Simulation summary

At the r2SCAN+rVV10 level, P42/mnm Ti2N(110) on a Fm-3m Au(111) substrate, fit 2 shows a separation work of 4.23 J m⁻², a shortest film–substrate distance of 2.67 Å and a Φ(film) − Φ(substrate) of -1.53 eV.
At the r2SCAN+rVV10 with HSE06 band edges level, F-43m InSb(110) contacted by P4/mmm CoPt(100) (remark: this method failed a lab check: a barrier's change between two metals on one substrate) shows a φ_Bp of 0.283 eV.
According to HSE06, K2Cd3F8 (space group R-3m, rhombohedral) has a calculated electronic band gap of 5.82 eV.
According to r2SCAN+rVV10 with HSE06 band edges, I4/mmm Ba2ZrO4(001) contacted by Pnma IrSi(101) (remark: this method failed a lab check: a barrier's change between two metals on one substrate) has a φ_Bn of 0.731 eV and a φ_Bp of 3.88 eV.
At the dielectric-dependent PBE0 level, amorphous Ba0.8Be0.2O1 on 4H-SiC (remark: a learned potential made the glass) shows a calculated insulator band gap of 4.01 eV.
At the r2SCAN+rVV10 with HSE06 band edges level, I4/mcm AgAuF4(112) covered by P-421m BaS3(101) shows a valence band lineup (film measured from the substrate) of 0.952 eV and a conduction band lineup (film measured from the substrate) of 1.10 eV.
At the r2SCAN+rVV10 with HSE06 band edges level, a CF/SiH van der Waals heterostructure shows a conduction band lineup (top layer measured from the bottom layer) of -1.44 eV.
At the r2SCAN+rVV10 with HSE06 band edges level, R-3m NaErS2(10-11) covered by C2/m In2Si2O7(110), fit 2 (remark: 4f levels left out) shows a valence band lineup (film measured from the substrate) of -2.35 eV and a conduction band lineup (film measured from the substrate) of -0.712 eV.